CuIr2Ta (P4/mmm), neutral point defect V_Cu, 32-atom cell, from the pure elements / PET-OMat-S (machine-learned potential) / formation energy: 1.86 eV
Ba2LaRuO6 (R-3), Zn substituting for Ru, 1 in 4 / r²SCAN+rVV10 (remark: not the ground state) / substitution energy E_sub: 3.89 eV
Sn3S4Se2 (P3m1) / MACE-MPA-0+D3(BJ) (machine-learned potential) / ΔE_f: -0.50 eV atom⁻¹
CdMg3RbP3 (Pmm2) / mBEEF / cell volume per atom: 24.6 Å3/atom
CdSnCl6 (R-3), neutral Cd interstitial, 32-atom cell, from the pure elements / PBEsol / formation energy: -0.52 eV
HfZrNbS6 (P312), sheet, 1 layer / vdW-DF3-opt2 / E_vac − E_F: 5.62 eV
Hf2VZn (P4/mmm), (110) surface, 6.9 Å film / HSE06 (remark: doubtful: it includes the strain energy of another functional's geometry) / specific surface energy: 1.43 J/m2
(100)-oriented InYSe3 surface (P2_1/m), 13.9 Å film / PBEsol / VBM depth below vacuum: 5.55 eV
BiSr3S4 (I4/mmm) / r²SCAN / ΔE_f: -1.86 eV atom⁻¹
(001)-oriented Au3Sc surface (Pmmn), 14.9 Å film / LDA / DOS within ~0.2 eV of E_F: 0.474 states/eV per atom
(11-20)-oriented ordered InP0.6As0.4 surface (R-3m), 3.9 Å film / r²SCAN / E_vac − E_F: 4.66 eV
Ag2Ba2AsSb (P-6m2) / r²SCAN (remark: doubtful: the gap is so narrow that the bands may be crossed or inverted) / calculated E_g (direct): 0.096 eV